Simulation summary

Crystal; Space group; System; Theory; Remark; Result
tetragonal MoSi2 (molybdenum disilicide); I4/mmm; silicon atoms randomly occupying molybdenum lattice sites, 5.8 defects per 100 lattice sites, i.e. 17% of the Mo sublattice, static lattice, directionally averaged; r2SCAN + Kubo-Greenwood on PBEsol geometries; "not checked against measurements; the true value may be far higher, owing to localization; the host has few or slow carriers, so it may be off severalfold"; "residual resistivity ρ0 341 micro-ohm cm; residual resistivity per unit defect concentration 59 μΩ cm per % of sites"
tetragonal Mo2N (dimolybdenum nitride); I4_1/amd; random vacancies on the Mo sublattice, 3.1 defects per 100 lattice sites, i.e. 5% of the Mo sublattice, static lattice, directionally averaged; PBEsol + Kubo-Greenwood; "not checked against measurements; the perfect host distorts too; even the perfect host changes shape in PBEsol, so it may not keep this structure"; "residual resistivity ρ0 90.4 micro-ohm cm; residual resistivity per unit defect concentration 29 μΩ cm per % of sites"
cubic CoSi2 (cobalt disilicide); Fm-3m; randomly distributed O interstitials, 2.9 defects per 100 lattice sites, static lattice, directionally averaged; PBEsol + Kubo-Greenwood; not checked against measurements; "residual resistivity ρ0 28.2 micro-ohm cm; residual resistivity per unit defect concentration 9.7 μΩ cm per % of sites"
orthorhombic PtSi (platinum silicide); Pnma; random vacancies on the Pt sublattice, 6.0 defects per 100 lattice sites, i.e. 12% of the Pt sublattice, static lattice, directionally averaged; PBEsol + Kubo-Greenwood; "not checked against measurements; the perfect host distorts too; part may come from the host's own distortion"; "residual resistivity ρ0 139 micro-ohm cm; residual resistivity per unit defect concentration 23 μΩ cm per % of sites"
amorphous Ir20Si80; -; melt-quenched, atoms at rest; PBEsol + Kubo-Greenwood; "the same calculation in r2SCAN missed its lab check on glasses; the true value may be far higher, owing to localization; such Si-rich glasses come out far too low; not fully relaxed; a learned potential made the glass"; residual resistivity ρ0 322 micro-ohm cm
Ir; Fm-3m; randomly placed P atoms on Ir sites, 5.8 per 100 lattice sites, atoms at rest, averaged over directions; PBEsol + Kubo-Greenwood; "not checked against measurements; spin-orbit coupling, which is left out, would probably raise it"; "residual resistivity ρ0 30.0 micro-ohm cm; residual resistivity per unit defect concentration 5.2 μΩ cm per % of sites"
cubic CoAl (cobalt aluminide); Pm-3m; random vacancies on the Co sublattice, 6.1 defects per 100 lattice sites, i.e. 12% of the Co sublattice, static lattice, directionally averaged; LDA + Kubo-Greenwood on PBEsol geometries; "not checked against measurements; over 15% unsure, as the sampled cells differ"; "residual resistivity ρ0 75.0 micro-ohm cm; residual resistivity per unit defect concentration 12 μΩ cm per % of sites"
tetragonal WSi2 (tungsten disilicide); I4/mmm; randomly distributed C interstitials, 5.8 defects per 100 lattice sites, static lattice, directionally averaged; r2SCAN + Kubo-Greenwood on PBEsol geometries; "not checked against measurements; the cells have too few levels near the Fermi level for a sure extrapolation; the true value may be far higher, owing to localization; the host has few or slow carriers, so it may be off severalfold; the interstitials may not be on their most stable site; another site could change it twofold or more"; "residual resistivity ρ0 323 micro-ohm cm; residual resistivity per unit defect concentration 55 μΩ cm per % of sites"